Simulation summary

r2SCAN meta-GGA run on PbCaTi2O6 [P4/mmm, no. 123] finished: calculated density = 6.149 g/cm³, mean nearest-neighbor separation = 2.098 angstrom, unit-cell edge length a = 3.897 angstrom, lattice parameter c = 7.805 angstrom, avg. NN distance at the Pb site (12 neighbors) = 2.797 angstrom
GGA-PBE run on Hf3NbO8 [P4/mmm, no. 123] finished: calculated density = 9.612 g/cm³, mean nearest-neighbor separation = 2.193 angstrom, unit-cell edge length a = 3.594 angstrom, lattice parameter c = 10.11 angstrom, avg. NN distance at the Nb site (8 neighbors) = 2.179 angstrom